DFT results

rev-vdW-DF2 run on gaseous CdBr2 in the saturated vapor over solid CdBr2, layered structure, space group R-3m, 1 formula unit per primitive cell (remark: this method missed its lab check on differences between like compounds; melting and decomposition are ignored; the volume may be wrong, to judge by measurements; this functional's sublimation energies depend on the pseudopotentials) finished: mole fraction (at the temperature where the vapor pressure is 1 Torr) = 1
PBE0-D4//rev-vdW-DF2 run on gaseous HgI2 in the saturated vapor over solid HgI2, layered structure, space group P42/nmc, 8 formula units per primitive cell (remark: the same calculation in rev-vdW-DF2 missed its lab check on differences between like compounds; melting and decomposition are ignored) finished: mole fraction (at the temperature where the vapor pressure is 1 Torr) = 1
PBE0-D4//rev-vdW-DF2 run on gaseous MnC8H28N2Si4 in the saturated vapor over solid Mn2(C4H14NSi2)4 (C4H14NSi2 has SMILES C[SiH](C)[N-][SiH](C)C), molecular crystal, space group P-1, 1 formula unit per primitive cell (remark: the same calculation in rev-vdW-DF2 missed its lab check on differences between like compounds; melting and decomposition are ignored; this method overstates metal-organics' vapor pressures, on average over tenfold; the crystal's bond lengths may be wrong, to judge by measurements; a very soft mode may overstate the entropy and pressure) finished: mole fraction (at the temperature where the vapor pressure is 1 Torr) = 0.0052
PBE0-D4//rev-vdW-DF2 run on gaseous Au2(C10H17N2)2 in the saturated vapor over solid Au2(C10H17N2)2 (C10H17N2 has SMILES CC1(C)CC2CC(C)(C)[N-]C2=N1), molecular crystal, space group Pbca, 4 formula units per primitive cell (remark: the same calculation in rev-vdW-DF2 missed its lab check on differences between like compounds; melting and decomposition are ignored; this method overstates metal-organics' vapor pressures, on average over tenfold) finished: mole fraction (at the temperature where the vapor pressure is 1 Torr) = 1
PBE0-D4//rev-vdW-DF2 run on gaseous ZrC20H40O5 in the saturated vapor over solid Zr2(thd)2(OiPr)6, molecular crystal, space group P-1, 1 formula unit per primitive cell, an ordered model of a disordered crystal (remark: the same calculation in rev-vdW-DF2 missed its lab check on differences between like compounds; melting and decomposition are ignored; this method overstates metal-organics' vapor pressures, on average over tenfold; a very soft mode may overstate the entropy and pressure) finished: mole fraction (at the temperature where the vapor pressure is 1 Torr) = 0.63
r2SCAN+rVV10//rev-vdW-DF2 run on gaseous ZnC11H23NO in the saturated vapor over solid Zn2(C9H18NO)2(Et)2 (C9H18NO has SMILES CC1(C)CCCC(C)(C)N1[O-]), molecular crystal, space group P-1, 1 formula unit per primitive cell, an ordered model of a disordered crystal (remark: the same calculation in rev-vdW-DF2 missed its lab check on differences between like compounds; melting and decomposition are ignored) finished: mole fraction (at the temperature where the vapor pressure is 1 Torr) = 0.063
r2SCAN-D4//rev-vdW-DF2 run on gaseous Zr2(C6H15NSi)2(NMe2)4 in the saturated vapor over solid Zr2(C6H15NSi)2(NMe2)4 (C6H15NSi has SMILES CC[Si]([N-2])(CC)CC), molecular crystal, space group P21/c, 2 formula units per primitive cell, hypothetical packing copied from the Ti analogue (remark: the same calculation in rev-vdW-DF2 missed its lab check on differences between like compounds; melting and decomposition are ignored; this method overstates metal-organics' vapor pressures, on average over tenfold) finished: mole fraction (at the temperature where the vapor pressure is 1 Torr) = 1
r2SCAN+rVV10//rev-vdW-DF2 run on gaseous TiC10H27N3Si in the saturated vapor over solid Ti2(C6H15NSi)2(NMe2)4 (C6H15NSi has SMILES CC[Si]([N-2])(CC)CC), molecular crystal, space group P21/c, 2 formula units per primitive cell (remark: the same calculation in rev-vdW-DF2 missed its lab check on differences between like compounds; melting and decomposition are ignored) finished: mole fraction (at the temperature where the vapor pressure is 1 Torr) = 8.2e-14